Computed values

| Compound | Space group | Case | Theory | ²⁵Mg nuclear quadrupole coupling constant [MHz] | Spin density integrated over the atom's Voronoi cell [electrons] |
|---|---|---|---|---|---|
| Mg1 O1 | Fm-3m, No. 225 | pair made of N replacing O and an O monovacancy, charge 0, spin 1/2, about C2v symmetry, nucleus: Mg with 5 O at 2.02 to 2.09 Å, with the most spin, mean of 2 alike | PBEsol on HSE06 geometries | 5.40 | 0.133 |